harmonic transition-state theory on rev-vdW-DF2 run on the reaction Ru(PF3)* → Ru* + PF3* on Ru(0001) precovered with 9.8 O per nm², 1.02 nm² cell (remark: this method missed its lab check on clean surfaces' barriers; the layer rearranges into a higher form than its reference, and a lower one may exist; the barrier may be too high, as the path starts above the reactants' lowest state; the saddle has no imaginary mode on a rigid slab) finished: base-10 logarithm of the per-site reverse rate constant in s⁻¹ at 300 °C and unit coverages = 2.8
harmonic transition-state theory on RPBE//rev-vdW-DF2 run on surface reaction Cu(CH3CH(CH2)NC(CH3)NCH(CH3)CH3)(ads) → Cu(ads) + CH3CH(CH2)NC(CH3)NCH(CH3)CH3(ads) on θ-CuAl2(001), Al-terminated (remark: the surface itself rearranges; the saddle has no imaginary mode on a rigid slab) finished: base-10 logarithm of the per-site reverse rate constant in s⁻¹ at 300 °C and unit coverages = 6.1
harmonic transition-state theory on r²SCAN+rVV10//rev-vdW-DF2 run on SiHCl3* → SiHCl2* + Cl* on the Si-terminated C54-TiSi2(111) surface (remark: the same calculation in rev-vdW-DF2 missed its lab check on barriers; a lower path, on which other bonds change too, may exist) finished: base-10 logarithm of the per-site reverse rate constant in s⁻¹ at 300 °C and unit coverages = 2.2, log10 of the reactive sticking coefficient at 300 °C = -7.1
harmonic transition-state theory on optB88-vdW//rev-vdW-DF2 run on the reaction OH* → H* + O* on Si-terminated TaSi2(10-12) (remark: the same calculation in rev-vdW-DF2 missed its lab check on barriers; the surface itself rearranges) finished: base-10 logarithm of the per-site reverse rate constant in s⁻¹ at 300 °C and unit coverages = -0.4